Computed values

We ran PBE on AlInGa4N6 in Cm and found that its average nearest-neighbor distance around In (CN = 4) is 2.158 Å and its average nearest-neighbor distance around Al (CN = 4) is 1.923 Å.